First-principles data

Ag<sub>2</sub>FO<sub>2</sub>Rh (P-3m1, #164) was studied in SOGGA11, where its formation energy per atom equals -0.3 eV/atom.
Within BEEF-vdW, Hf4NbMoC6 (C2/m) is found to have a formation energy per atom of -0.8 eV/atom.